| Crystal | Space group | Functional | Result |
|---|---|---|---|
| RbLiCdCl4 | P21/m | r2SCAN+rVV10 shifted to the HSE06 gap | onset of direct absorption at 1 per μm 5.06 eV; calculated onset above band gap 0.06 eV; onset of direct absorption at 10 per μm 5.76 eV; direct absorption at 589 nm 0.00 per μm; efficiency of an ideal solar cell 0.5 μm thick by direct absorption 0.0 % |
| NbSeCl | R3m | r2SCAN+rVV10 | nearest neighbours (Nb–Cl) 2.54 Å; nearest neighbours (Nb–Se) 2.57 Å |
| Bi3AsSe2 | C2/c | r2SCAN+rVV10 | interband ε2 (3 eV) 9.7; interband ε2 (5 eV) 2.0 |
| PtCu3Au intermetallic | C2/c, #15 | r2SCAN | reflectance (450 nm) 56 %; reflectance (550 nm) 60 %; reflectance (633 nm) 64 %; reflectance (650 nm) 65 % |